Li2NaF3 (P2/m), biaxially strained by +0.5% in the (010) plane
functional: HSE06@PBE
theoretical minimum vertical band gap: 9.783 eV

In2Li2RbCs3I12 (R3m)
functional: DFT-LDA
remark: doubtful: it includes the strain energy of another functional's geometry
ΔE_f: -1.37 eV/atom

Ag2ZnHgAs2S6 (P1)
functional: GGA-PBEsol
theoretical band gap E_g: 1.39 eV

Pb2TiO6 (C222)
functional: r²SCAN
remark: without LO-TO splitting
top zone-centre optical mode: 902 cm^-1

NbHfSn2O6 (Fm-3m)
functional: GGA-PBEsol
ΔE_f: -2.25 eV/atom

LiBO2 (I-42d), uniaxially strained by -1.5% along [001]
functional: GGA-PBEsol
relative permittivity ε_r (electronic contribution, averaged over directions): 2.973
mean long-wavelength refractive index: 1.724
birefringence n_∥ − n_⊥ relative to the optic axis: 0.016

InScY2N4 (I-4m2), biaxially strained by +4.5% in the (001) plane
functional: GGA-PBE
theoretical band gap E_g: 0.76 eV

Ga8P7Sb (Cm)
functional: GFN1-xTB (tight binding)
G_Hill: 35.22 GPa
VRH-averaged elastic modulus E: 89.74 GPa